DFT results

We ran HSEsol on CaCd3O4 (Pmmm) (remark: doubtful) and found that its hole eff. mass (directional harmonic avg.) is 0.698 mₑ.

When In3Ga3Sb2As2P2 (Cm) is calculated with DFT (r2SCAN) (remark: doubtful: the gap is so narrow that the bands may be inverted), the hole eff. mass (directional harmonic avg.) is 0.086 mₑ.